Crystal; Space group; System; Theory; Remark; Surface energy [J/m²]
orthorhombic Sr3Ga4; #71; (100)-oriented surface, 6.4 Å film; MACE-MPA-0 (machine-learned potential); -; 0.66
tetragonal Ti3Se; #82; (100)-oriented surface, 10.1 Å film; SevenNet-l3i5 (machine-learned potential); -; 1.34
tetragonal TaCo4Al3; #139; (100)-oriented surface, 6.1 Å film; HSE12; doubtful: it includes the strain energy of another functional's geometry; 2.04
trigonal BaNbRhO6; #149; (11-20)-oriented surface, 7.9 Å film; DFT (PBEsol); -; 0.54